- cubic Y<sub>2</sub>O<sub>3</sub>, Sr dopant on an Y site (Sr<sub>Y</sub>), on the 8a site, fractional coordinates 0, 0, 0: r2SCAN with HSE06 band edges (remark: further charges may be stable) emission width at 300 K (electron capture at charge 0) 0.63 eV